First-principles data

According to PW6B95-D3(BJ)//ωB97X-D3(BJ), the gas-phase proton-transfer reaction InCl2I + HI → InClI2 + HCl (remark: the same calculation in ωB97M-V missed its lab check on activation energies) has an enthalpy of activation at 298 K (singlet pathway, from separated reactants) of -17.4 kJ/mol.

According to PW6B95-D3(BJ)//ωB97X-D3(BJ), the gas-phase abstraction reaction of Br atoms with SiH2Cl2 to give SiHCl2 and HBr (remark: the same calculation in ωB97M-V missed its lab check on activation energies; the saddle lies below the separated products) has a Δ‡H at 298 K (doublet PES, referenced to separated reactants) of 9.4 kJ/mol.

At the ωB97M-V//ωB97X-D3(BJ) level, the gas-phase protolysis Pt(CH3)3Cp + CH3C(O)OH → Pt(CH3C(O)O)(CH3)2Cp + CH4 (remark: this method missed its lab check on activation energies) shows an enthalpy of activation at 298 K (singlet pathway, from separated reactants) of 122.9 kJ/mol.

At the ωB97M-V//ωB97X-D3(BJ) level, the gas-phase ligand exchange Ti(CH3)2Cp2 + SiH3N(CH3)2 → Ti(N(CH3)2)(CH3)Cp2 + SiH3CH3 (remark: not checked against measurements) shows an enthalpy of activation at 298 K (singlet pathway, from separated reactants) of 160.1 kJ/mol.